Computed values

r²SCAN gives Ti diffusing along the Ir(111)/TiN(111) CSL interface (N termination) (matched at 16:13 surface cells, rotated by 13.9°, TiN strained by 0.8% and 0.8%) (remark: this method missed its lab check; an idealized interface) an energy difference between substitutional Ti and the most stable state of Ti there of 0.69 eV and an E(Ti interstitial or interstitialcy) − E(most stable Ti state there) of 0.00 eV.